Simulation summary

Formula, Case, Method, Remark, Result
amorphous Al2O3 with 7.2 OH/nm², "reaction O-H* + MoF6 → O-MoF5* + HF at a full inhibitor layer of (dimethylamino)trimethylsilane (bound by SiMe3(NMe2) + H* → SiC3H9* + C2H7N; 2.7 per nm²), less one molecule per cell,, 1.11 nm² cell", r2SCAN+rVV10, one patch of a glass that a learned potential made; the slab has a lower form, net Bader charge of the reacting O atom at the TS -1.21 e; net Bader charge of the reacting H atom at the TS 0.68 e; net Bader charge of the reacting Mo atom at the TS 3.13 e; net Bader charge of the reacting F atom at the TS -0.68 e
amorphous SiO2 with 4.1 OH/nm², "reaction O-H* + Hf(NEtMe)4 → O-Hf(NEtMe)3* + HNEtMe (Hf(NEtMe)4 = tetrakis(ethylmethylamido)hafnium) at a full inhibitor layer of bis(dimethylamino)dimethylsilane (bound by SiMe2(NMe2)2 + H* → SiC4H12N* + C2H7N; 2.1 per nm²), less one molecule per cell,, 1.45 nm² cell", r2SCAN+rVV10, one patch of a glass that a learned potential made; the reference layer relaxed to a lower form; the slab has a lower form, net Bader charge of the reacting O atom at the TS -1.53 e; net Bader charge of the reacting H atom at the TS 0.57 e; net Bader charge of the reacting Hf atom at the TS 2.41 e; net Bader charge of the reacting N atom at the TS -1.27 e